crystal; space group; case; theory; remark; E_f [eV]
WAl12; Im-3; neutral H interstitial, 26-atom cell, Al-rich; PBE; doubtful: it includes the strain energy of another functional's geometry; 0.41
N2 Ta1 V1; P-6m2; point defect v_Ta⁰, 36-atom cell, μ_i = μ_i(pure element); revTPSS; doubtful: it includes the strain energy of another functional's geometry; 3.53
As1 In2 P1; I-42d; point defect P_In⁰, 32-atom cell, μ_i = μ_i(pure element); PBE; doubtful: it includes the strain energy of another functional's geometry; 1.98
half-Heusler YNiBi; F-43m; point defect N_i⁰, 24-atom cell, μ_i = μ_i(pure element); PBE; doubtful: it includes the strain energy of another functional's geometry; 1.56
As2 Se3; -; point defect V_As⁰ in a sheet, As-rich environment, 30 atoms per supercell; PBE; doubtful: it includes the strain energy of another functional's geometry; 1.23
BeTiCTe; R3m; neutral Te vacancy, 28-atom cell, from the pure elements; RPBE; doubtful: it includes the strain energy of another functional's geometry; -0.40
diamond cubic Si; Fd-3m; neutral F interstitial, 32-atom cell, from the pure elements; optB88-vdW; doubtful: it includes the strain energy of another functional's geometry; -1.19
Zr2W2C3; R3m; neutral C vacancy (site 1 of 3), 28-atom cell, from the pure elements; SevenNet-l3i5 (machine-learned potential); -; 1.44
Ga1 In2 Te3; P-3m1; point defect V_In⁰, 24-atom cell, μ_i = μ_i(pure element); PET-MAD-S 1.6 (machine-learned potential); -; 0.37
wurtzite CdSe; P63mc; point defect V_Se⁰, Cd-rich environment, 36 atoms per supercell; PBE+D3(BJ); doubtful: it includes the strain energy of another functional's geometry; 1.40
Bi1 S2 Sb3 Te4; Cm; point defect V_Te⁰ (site 4 of 4), 30-atom cell, μ_i = μ_i(pure element); RPBE+D3; doubtful: it includes the strain energy of another functional's geometry; 1.36
GeSi5N8; Pm; neutral N vacancy (site 2 of 8), 28-atom cell, from the pure elements; SevenNet-0 (machine-learned potential); -; 5.32
GaAlP2; R3m; neutral Ga-on-Al antisite (site 1 of 2), under -2.4% of biaxial strain in the (0001) plane ({111} on the underlying cubic axes), 32-atom cell, from the pure elements; PBE; doubtful: it includes the strain energy of another functional's geometry; 0.49
Ge2 N4 Sn1; Imma; point defect Sn_Ge⁰ (6-fold site), 28-atom cell, μ_i = μ_i(pure element); PBE; -; 0.54
rhombohedral MoB2; -; point defect N_i⁰, Mo-rich environment, 24 atoms per supercell; PBEsol; doubtful: it includes the strain energy of another functional's geometry; 2.52
Laves phase CsBi2; Fd-3m; point defect V_Cs⁰, Cs-rich environment, 24 atoms per supercell; PBEsol; doubtful; 1.95
B4NP3; Pmm2; neutral Li interstitial, 32-atom cell, from the pure elements; PBE+D3; doubtful: it includes the strain energy of another functional's geometry; 2.13
LiBaF3; Pm-3m; neutral Li interstitial, 40-atom cell, from the pure elements; LDA; doubtful: it includes the strain energy of another functional's geometry; 3.27
Ge1 O8 Zr3; I-42m; point defect Ge_Zr⁰ (8-fold site), 24-atom cell, μ_i = μ_i(pure element); r2SCAN; -; 8.93
W4SSe7; P3m1; neutral Se vacancy (site 2 of 7), 36-atom cell, from the pure elements; PBE+D3(BJ); -; 3.18
thortveitite-type Mn2V2O7; -; point defect v_O⁰ (4-fold site), 33-atom cell, μ_i = μ_i(pure element); PBEsol; doubtful: it includes the strain energy of another functional's geometry; 4.46
Ba2 O6 Ti1 Zr1; P4mm; point defect V_O⁰ (next to 2 Zr), 40-atom cell, μ_i = μ_i(pure element); PBE; doubtful: it includes the strain energy of another functional's geometry; 6.43
Pb5 S4 Se3 Sn2; C2; point defect Pb_i⁰, 28-atom cell, μ_i = μ_i(pure element); PET-OMat-S (machine-learned potential); -; 2.08
Ge1 N8 Si3 Sn2; C2; point defect Ge_Si⁰ (site 1 of 2), 28-atom cell, μ_i = μ_i(pure element); PBE; -; 2.44